Computed values

Task: estimate the LAK on r2SCAN geometries result for an O atom (bonded to 1 In, 1 Ga and 1 Zn; 2.74 Å from the defect) at an O vacancy holding one H (charge -1; as H on metal; the missing O was bonded to 1 In, 1 Ga and 1 Zn; nearest metals In at 1.9 Å, Ga at 2.1 Å, Zn at 2.1 Å, Ga at 2.8 Å and Ga at 3.2 Å) in amorphous InGaZnO4 (remark: such values missed their lab check; a learned potential made the glass; it may ionize in a larger cell; metals trap two of the electrons, and in HSE06 such forms are almost never as stable as charge +1).
Answer: quadrupole coupling C_Q of ¹⁷O 4.13 MHz